Calculated properties

r²SCAN predicts that Ag2AlBS4 (I-4) has a hole effective mass (harmonic mean over directions) of 0.914 m_0.
r²SCAN predicts that Ba3PdO4 (I4/mmm) (remark: doubtful) has a hole effective mass (harmonic mean over directions) of 2.033 m_0.
PBEsol predicts that Be2Cd2SeTe3 (Fmm2) has a hole effective mass (harmonic mean over directions) of 0.242 m_0, a modulus of rigidity (Hill average) of 23.26 GPa, a polycrystalline Young's modulus (Hill) of 60.79 GPa, an isotropic Poisson ratio (VRH) of 0.307 and a longitudinal sound velocity vl (polycrystalline) of 3.862 km/s.
MS-PBEl predicts that RbLiCu2Br4 (I222) has a hole effective mass (harmonic mean over directions) of 2.055 m_0.
SCAN+rVV10 gives Mg2SnGeP4 (I-4) a hole effective mass (harmonic mean over directions) of 0.327 m_0.
optB86b-vdW predicts that InS3 (P1) has a hole effective mass (harmonic mean over directions) of 1.592 m_0.
vdW-DF2 gives Li2SiF6 (P-31m) (remark: doubtful) a hole effective mass (harmonic mean over directions) of 6.866 m_0.
r2SCAN+D3(BJ) predicts that Na2LiN9 (C2/m) has a hole effective mass (harmonic mean over directions) of 2.165 m_0, an ω_max(Γ) of the simulation cell of 2205 cm-1 and an enthalpy of mixing ΔH_mix from the C2/m end members LiN3 and NaN3 of 8.025 meV atom⁻¹.
PBEsol gives Na2TlBiI4Br2 (P1) a hole effective mass (harmonic mean over directions) of 0.785 m_0, a modulus of rigidity (Hill average) of 4.38 GPa, a polycrystalline Young's modulus (Hill) of 11.90 GPa, an ω_max(Γ) of the simulation cell of 151.6 cm-1, an enthalpy of mixing ΔH_mix from the R3 end members Na2TlBiI6 and Na2TlBiBr6 of 6.212 meV atom⁻¹ and an isotropic Poisson ratio (VRH) of 0.359.
r²SCAN gives ScLu2TaO7 (Cmcm) a hole effective mass (harmonic mean over directions) of 1.747 m_0 and an ω_max(Γ) of the simulation cell of 924.6 cm-1.
PBEsol gives Cs3RbC4N4 (Fmm2) (remark: doubtful) a hole effective mass (harmonic mean over directions) of 2.194 m_0.
r²SCAN gives Cd3Mg2STe4 (Imm2) a hole effective mass (harmonic mean over directions) of 0.408 m_0.